First-principles data

| Formula | Case | Method | Remark | Energy of the segregated solute minus that of the solute on a substitutional site in bulk Rh [eV] |
|---|---|---|---|---|
| Rh (fcc) sigma-3 (111)[11̄0] symmetric tilt grain boundary containing Al | substitutional at a Rh site 2.2 Å from the GB plane, one solute per 0.75 nm² | r2SCAN | this method missed its lab check | -0.09 |
| Sn at the coincidence interface of Rh(111) with O-terminated α-quartz SiO2(0001) | substituting on the most open Rh site, one solute atom per 0.81 nm², matched at 13:4 surface cells, rotated by 13.9°, SiO2 strained by -1.5% and -1.5% | r2SCAN | not checked against measurements; an idealized interface, with no sites tried inside the SiO2 | -0.85 |
| Si at the coincidence interface of Rh(111) with Ti-terminated TiN(111) | substituting for Rh 1.2 Å from the interface plane, one solute atom per 1.00 nm², matched at 16:13 surface cells, rotated by 13.9°, TiN strained by -0.4% and -0.4% | r2SCAN | not checked against measurements; an idealized interface, with no sites tried inside the TiN | 0.19 |